{"formula": "ZnGaAlGeN4", "sg": "Pc, No. 7", "xc": "HSE06", "volume [Å³ per atom]": 11.1}
{"formula": "Ba7Th(BO3)6", "sg": "R-3, No. 148", "xc": "r2SCAN", "volume [Å³ per atom]": 15.7}